Calculated properties

When the (100) surface of YAl₃O₆ [C2/c, #15] (thickness t = 9.6 Å) is calculated with HSE12s, the theoretical bandgap is 4.2 eV.

When Mn₂Ga₅ [P4/mbm, #127] is calculated with HISS, the theoretical bandgap is 0.0 eV.

When the (001) surface of W₂Cr [Cmcm, #63] (thickness t = 4.3 Å) is calculated with MS-PBEl, the theoretical bandgap is 0.0 eV.

Measurements on bulk Ag2ZnGeS4 (tetragonal, I-42m) find a band gap of 2.5 eV. When the (110) surface of wurtzite-stannite Ag₂ZnGeS₄ (thickness t = 10.2 Å) is calculated with r²SCAN, the theoretical bandgap is 1.9 eV.